Simulation summary

Mg2Al2Te2Se3 [P-3m1] by r2SCAN+rVV10 -> rms displacement along one axis at 0 K (Mg) 0.064 Å, rms displacement along one axis at 0 K (Al) 0.054 Å, rms displacement along one axis at 0 K (Te) 0.041 Å, rms displacement along one axis at 0 K (Se) 0.046 Å
monoclinic lithium sulfate by r2SCAN -> rms displacement along one axis at 0 K (Li) 0.084 Å, rms displacement along one axis at 0 K (S) 0.045 Å, rms displacement along one axis at 0 K (O) 0.065 Å
cubic CaFrBO3 [P213, #198] by r2SCAN -> rms displacement along one axis at 0 K (Fr) 0.042 Å, rms displacement along one axis at 0 K (Ca) 0.048 Å, rms displacement along one axis at 0 K (B) 0.058 Å, rms displacement along one axis at 0 K (O) 0.067 Å
tellurite (tellurium dioxide) by r2SCAN+rVV10 -> rms displacement along one axis at 0 K (Te) 0.036 Å, rms displacement along one axis at 0 K (O) 0.061 Å